First-principles data

| Compound | System | Theory | Remark | Result |
|---|---|---|---|---|
| α-cristobalite SiO2(101) with 4.9 single silanols per nm² | reaction Hf-O-H* + ZnEt2 → Hf-O-ZnEt* + C2H6 (next cycle's ligand exchange; following O-H* + HfCl4 → O-HfCl3* + HCl and then O-HfCl3* + H2O → O-HfCl2(OH)* + HCl and then O-HfCl2(OH)* + H2O → O-HfCl(OH)2* + HCl and then O-HfCl(OH)2* + H2O → O-Hf(OH)3* + HCl; the grafted Hf is bonded to one O and one OH of the surface), 1.63 nm² cell | transition-state theory on r2SCAN+rVV10 | this method missed its lab check on barriers | log k (base 10, s⁻¹) referenced to the adsorbed state, T = 300 °C 7.3; log k (base 10, s⁻¹) referenced to the adsorbed state, T = 400 °C 8.2 |
| otherwise H-passivated Si(001)-2×1 surface with rebonded SB steps | reaction SiH3Cl(g) → SiH3* + Cl* (dissociative adsorption) at two neighbouring rebonded atoms at a step's foot (bare Si and bare Si), 4.73 nm² supercell | transition-state theory on HSE06-D3(BJ)//r2SCAN+rVV10 | r2SCAN+rVV10 missed its lab check on barriers | log k (base 10, s⁻¹) referenced to the adsorbed state, T = 800 °C 11.0; log k (base 10, s⁻¹) referenced to the adsorbed state, T = 1000 °C 11.1 |
| otherwise clean Si(001)-2×1, with its top layer of Ge | reaction SiH2* → Si* + H2(g) (elimination from an adsorbed fragment; the group's H leaves with one of its own H atoms) bridging neighbouring atoms of two dimers in one row (Ge and Ge), 2.36 nm² cell | transition-state theory on RPBE//r2SCAN+rVV10 | not checked against measurements; the reference surface relaxed to a lower form | decadic logarithm of the kinetic constant for passing over the barrier, k in s⁻¹, at 400 °C 0.5; decadic logarithm of the kinetic constant for passing over the barrier, k in s⁻¹, at 600 °C 3.5; decadic logarithm of the kinetic constant for passing over the barrier, k in s⁻¹, at 800 °C 5.5; decadic logarithm of the kinetic constant for passing over the barrier, k in s⁻¹, at 1000 °C 6.8 |
| otherwise clean Si(001)-2×1, with one C atom in the nearest like top site that isn't bonded to the site | reaction SiH3* → SiH2* + H* (decomposition of an adsorbed fragment; the group's H moves to a surface Si atom that is three or more bonds from its site, and its Si atom bonds to a surface Si atom that is bonded to its site) at the two atoms of one dimer (Si-SiH3 and Si-H), 2.36 nm² cell | transition-state theory on RPBE//r2SCAN+rVV10 | r2SCAN+rVV10 missed its lab check on barriers; a bare dimer is flat rather than buckled in some state; a lower path may exist; a spin crossing wasn't calculated; a structure isn't fully relaxed; its electronic state is in doubt | decadic logarithm of the kinetic constant for passing over the barrier, k in s⁻¹, at 400 °C 4.0; decadic logarithm of the kinetic constant for passing over the barrier, k in s⁻¹, at 600 °C 5.9; decadic logarithm of the kinetic constant for passing over the barrier, k in s⁻¹, at 800 °C 7.2; decadic logarithm of the kinetic constant for passing over the barrier, k in s⁻¹, at 1000 °C 8.0 |
| Ge(100)-(2×1), with one OH and one H on each dimer, and every OH on the same side of the row | reaction O-H* + WF6 → O-WF5* + HF (first ligand exchange), 1.28 nm² cell | transition-state theory on rev-vdW-DF2//r2SCAN+rVV10 | r2SCAN+rVV10 missed its lab check on barriers | log k (base 10, s⁻¹) referenced to the adsorbed state, T = 300 °C 7.5; log k (base 10, s⁻¹) referenced to the adsorbed state, T = 400 °C 8.4 |
| clean Si(001)-(2×1) surface, εxx = εyy = +3.0% | reaction As (second layer) + Si (top layer) → As (top layer) + Si (second layer) (direct exchange between the top two layers; the two bonded atoms swap places directly, with no adatom or vacancy to help), 2.51 nm² supercell | transition-state theory on RPBE//r2SCAN+rVV10 | not checked against measurements; a bare dimer is flat rather than buckled in some state; a higher saddle may lie on the way; a structure isn't fully relaxed; its electronic state is in doubt; on this stretched face a flat dimer may be lower | decadic logarithm of the kinetic constant for passing over the barrier, k in s⁻¹, at 400 °C 4.4; decadic logarithm of the kinetic constant for passing over the barrier, k in s⁻¹, at 600 °C 6.4; decadic logarithm of the kinetic constant for passing over the barrier, k in s⁻¹, at 800 °C 7.6; decadic logarithm of the kinetic constant for passing over the barrier, k in s⁻¹, at 1000 °C 8.5 |
| β-Si₃N₄(0001), surface coverage 6.0 NH₂ nm⁻² and 6.0 NH nm⁻² | reaction N-H* + N-SiH2I* → (N)2SiH2* + HI (later ligand exchange; following N-H* + SiH2I2 → N-SiH2I* + HI; the grafted Si is bonded to one NH of the surface), 1.50 nm² supercell | transition-state theory on RPBE//r2SCAN+rVV10 | r2SCAN+rVV10 missed its lab check on barriers; the products lie above the transition state | decadic logarithm of the kinetic constant for passing over the barrier, k in s⁻¹, at 100 °C -4.3; decadic logarithm of the kinetic constant for passing over the barrier, k in s⁻¹, at 200 °C -0.9; decadic logarithm of the kinetic constant for passing over the barrier, k in s⁻¹, at 300 °C 1.2; decadic logarithm of the kinetic constant for passing over the barrier, k in s⁻¹, at 400 °C 2.7 |
| clean InP(001)-(2×4) in the mixed-dimer model | reaction GaCl3(g) → GaCl2* + Cl* (dissociative adsorption; GaCl2 goes to the P atom and Cl to the In atom) at the two atoms of one dimer (bare In and bare P), 2.77 nm² supercell | transition-state theory on HSE06-D3(BJ)//r2SCAN+rVV10 | r2SCAN+rVV10 missed its lab check on barriers; the saddle may be that of another motion | log k (base 10, s⁻¹) referenced to the adsorbed state, T = 400 °C 10.2; log k (base 10, s⁻¹) referenced to the adsorbed state, T = 550 °C 10.7; log k (base 10, s⁻¹) referenced to the adsorbed state, T = 700 °C 11.1 |
| clean Si(001)-2×1 whose outermost atomic layer is Ge | reaction S (adatom) + Ge (top layer) → S (top layer) + Ge (adatom) (an adatom's exchange into the top layer), 2.36 nm² supercell | transition-state theory on rev-vdW-DF2//r2SCAN+rVV10 | not checked against measurements; a spin crossing wasn't calculated; its electronic state is in doubt | decadic logarithm of the kinetic constant for passing over the barrier, k in s⁻¹, at 400 °C 7.8; decadic logarithm of the kinetic constant for passing over the barrier, k in s⁻¹, at 600 °C 9.0; decadic logarithm of the kinetic constant for passing over the barrier, k in s⁻¹, at 800 °C 9.8; decadic logarithm of the kinetic constant for passing over the barrier, k in s⁻¹, at 1000 °C 10.4 |
| F-terminated wurtzite ZnO(101̄0) with 11.9 F/nm² | ligand transfer F* + AlH(CH3)2 → H* + AlF(CH3)2, which hands H to a top Zn atom (originally bonded to 4 F and 1 O), 1.34 nm² supercell | transition-state theory on rev-vdW-DF2//r2SCAN+rVV10 | r2SCAN+rVV10 missed its lab check on barriers; a lower path may exist; the products lie above the transition state; the surface is metastable, as it has a lower form | common logarithm of the elementary-step rate constant in s⁻¹ at 150 °C, referenced to the adsorbed state 8.9; common logarithm of the elementary-step rate constant in s⁻¹ at 250 °C, referenced to the adsorbed state 9.8; common logarithm of the elementary-step rate constant in s⁻¹ at 350 °C, referenced to the adsorbed state 10.4 |
| H-passivated Si₀.₇₅Ge₀.₂₅(001)-2×1, except at the reaction site | reaction Cl* + H* → HCl(g) (recombinative desorption) at neighbouring atoms of two dimers in one row (Si-Cl and Si-H), 2.41 nm² supercell | transition-state theory on r2SCAN+rVV10 | this method missed its lab check on barriers; a lower path may exist; one random arrangement of the alloy; the saddle may be that of another motion | decadic logarithm of the kinetic constant for passing over the barrier, k in s⁻¹, at 400 °C -9.4; decadic logarithm of the kinetic constant for passing over the barrier, k in s⁻¹, at 600 °C -3.8; decadic logarithm of the kinetic constant for passing over the barrier, k in s⁻¹, at 800 °C -0.3; decadic logarithm of the kinetic constant for passing over the barrier, k in s⁻¹, at 1000 °C 2.0 |
| hydroxylated (0001) surface of hexagonal La₂O₃ with 10.0 OH groups per nm² | reaction O-H* + Hf(NMe2)4 → O-Hf(NMe2)3* + HNMe2 (first ligand exchange), 1.20 nm² supercell | transition-state theory on rev-vdW-DF2//r2SCAN+rVV10 | r2SCAN+rVV10 missed its lab check on barriers; the products lie above the transition state | log k (base 10, s⁻¹) referenced to the adsorbed state, T = 100 °C 11.5; log k (base 10, s⁻¹) referenced to the adsorbed state, T = 200 °C 11.7; log k (base 10, s⁻¹) referenced to the adsorbed state, T = 300 °C 11.8; log k (base 10, s⁻¹) referenced to the adsorbed state, T = 400 °C 11.9 |
| bixbyite-structure In₂O₃(111) fluorinated to 3.4 F per nm² | ligand transfer F* + AlCl(CH3)2 → CH3* + AlFCl(CH3), which hands CH3 to a top In atom (originally bonded to 3 O and 3 F), 1.78 nm² supercell | transition-state theory on ωB97M-V//r2SCAN+rVV10 | r2SCAN+rVV10 missed its lab check on barriers; a higher saddle may lie on the way; the barrier may be largely the molecule's release from another site; the products lie above the transition state | common logarithm of the elementary-step rate constant in s⁻¹ at 150 °C, referenced to the adsorbed state -8.4; common logarithm of the elementary-step rate constant in s⁻¹ at 250 °C, referenced to the adsorbed state -4.4; common logarithm of the elementary-step rate constant in s⁻¹ at 350 °C, referenced to the adsorbed state -1.7 |
| Ru(0001) + 1.0 F nm⁻² (terrace) | etch step *RuF3 + *F → RuF4(g) (the Ru is an adatom, and takes F from the terrace), 1.01 nm² supercell | transition-state theory on r2SCAN+rVV10 | not checked against measurements; a higher saddle may lie on the way; a structure isn't fully relaxed; the products lie above the transition state | decimal logarithm of the rate constant for surmounting the barrier (s⁻¹) at T = 25 °C 1.9; decimal logarithm of the rate constant for surmounting the barrier (s⁻¹) at T = 250 °C 6.5; decimal logarithm of the rate constant for surmounting the barrier (s⁻¹) at T = 600 °C 8.9 |